At the HSE06 hybrid DFT level, SrTiP2O8 (C2/c) shows a theoretical lowest direct bandgap of 4.533 eV.
At the vdW-DF-C09 level, Na₂YSbTe₄ (#10) shows a theoretical lowest direct bandgap of 1.222 eV.
At the LDA+SOC level, InSbS (C2/m) shows a theoretical lowest direct bandgap of 0.933 eV.
At the HSE06+D3(BJ) level, C₈H₆S₂ (#14) (shear strain of +3.6% between the [001] and [010] directions) shows a theoretical lowest direct bandgap of 3.466 eV, an energy relative to the unstrained structure of 0.295 meV atom⁻¹ and a shear stress of 0.212 GPa.
According to mBJ, ordered CdS₀.₅Se₀.₅ (#166) has a theoretical lowest direct bandgap of 1.172 eV.
At the HSE06 hybrid DFT level, YLuC₃N₆ (#146) shows a theoretical lowest direct bandgap of 4.965 eV and a median of the optical transition energies of 8.596 eV.
According to QSGW, SiCl₄ (#217) (pressurized to 1 GPa) has a theoretical lowest direct bandgap of 10.50 eV.
At the HSE06 hybrid DFT level, Cs4CdSc2Cl12 (R-3m) (+3.38% shear strain between [11-20] and [1-100]) shows a theoretical lowest direct bandgap of 4.993 eV, an energy relative to the unstrained structure of 1.230 meV atom⁻¹ and a shear stress of 0.369 GPa.